Calculated properties

compound  space group  case  functional  remark  result
Pt2ZrSe6  P-3m1  8 GPa  LDA  -  near-Fermi-level density of states (DOS, window half-width ≈ 0.2 eV) 0.182 states/eV per atom
Hf2WTiSi4  Pmm2  -  LDA  -  near-Fermi-level density of states (DOS, window half-width ≈ 0.2 eV) 0.609 states/eV per atom
V2MoN  C2/m  -  PBEsol  -  near-Fermi-level density of states (DOS, window half-width ≈ 0.2 eV) 0.748 states/eV per atom; mean Fermi velocity ⟨v_F⟩ 3.619 10⁵ m/s; G_H 115.0 GPa; VRH Young's modulus 300.8 GPa; free-carrier plasma energy averaged over all directions 5.305 eV; direction-averaged resistivity scaling figure of merit (ρ_0λ) 7.576 10⁻¹⁶ Ω m²
MgCaAuAg  F-43m  -  HSE06  -  near-Fermi-level density of states (DOS, window half-width ≈ 0.2 eV) 0.375 states/eV per atom; mean Fermi velocity ⟨v_F⟩ 10.02 10⁵ m/s; G_H 12.66 GPa; VRH Young's modulus 35.24 GPa; elastic constant C11 73.45 GPa; elastic constant C12 44.30 GPa
Al  Pm-3n  -  HSE06  doubtful: the k-mesh, or the interpolation on it, may be too coarse  near-Fermi-level density of states (DOS, window half-width ≈ 0.2 eV) 0.297 states/eV per atom
AgBaN2  P4/mmm  -  HSE06  -  near-Fermi-level density of states (DOS, window half-width ≈ 0.2 eV) 0.553 states/eV per atom; mean Fermi velocity ⟨v_F⟩ 3.314 10⁵ m/s
ScY3O  Pm-3m  -  PBEsol  -  near-Fermi-level density of states (DOS, window half-width ≈ 0.2 eV) 1.157 states/eV per atom; G_H 30.68 GPa; VRH Young's modulus 80.58 GPa; elastic constant C11 90.32 GPa; elastic constant C12 62.80 GPa; elastic constant C44 52.03 GPa
Ga3ZnGe4  Imm2  -  HSE06  -  near-Fermi-level density of states (DOS, window half-width ≈ 0.2 eV) 0.305 states/eV per atom
Ni2ZrSi2  I4/mmm  -  r2SCAN  -  near-Fermi-level density of states (DOS, window half-width ≈ 0.2 eV) 0.546 states/eV per atom; free-carrier plasma energy averaged over all directions 5.357 eV; ω_p (basal plane) 4.675 eV; Drude plasma frequency for light polarized along c 6.510 eV; direction-averaged resistivity scaling figure of merit (ρ_0λ) 9.644 10⁻¹⁶ Ω m²; product of resistivity and electron mean free path in the ab plane 11.71 10⁻¹⁶ Ω m²
GaAg2BaGe  I4mm  -  MS0  -  near-Fermi-level density of states (DOS, window half-width ≈ 0.2 eV) 0.411 states/eV per atom
FeLaGe3  I4mm  (001)-plane biaxial strain: -2.25%, cell clamped out of plane  r2SCAN  -  near-Fermi-level density of states (DOS, window half-width ≈ 0.2 eV) 0.451 states/eV per atom; strain energy 15.49 meV per atom; mean biaxial stress (tension positive) -6.218 GPa
ZnNaRb2F6  Fm-3m  lattice fixed to that of K2NaZnF6  r²SCAN+SOC  doubtful: the average over energy may be far from the value at the Fermi level itself, and can even change the other way  near-Fermi-level density of states (DOS, window half-width ≈ 0.2 eV) 0.842 states/eV per atom
NbTiZr2Ge2  P-4m2  -  BEEF-vdW  -  near-Fermi-level density of states (DOS, window half-width ≈ 0.2 eV) 0.618 states/eV per atom
Zn5Y  F-43m  -  HSE06  -  near-Fermi-level density of states (DOS, window half-width ≈ 0.2 eV) 0.282 states/eV per atom
La2In  Cmcm  -  PBEsol  -  near-Fermi-level density of states (DOS, window half-width ≈ 0.2 eV) 1.049 states/eV per atom
CaNiSi2  R-3m  -  HISS  -  near-Fermi-level density of states (DOS, window half-width ≈ 0.2 eV) 0.217 states/eV per atom; mean Fermi velocity ⟨v_F⟩ 8.752 10⁵ m/s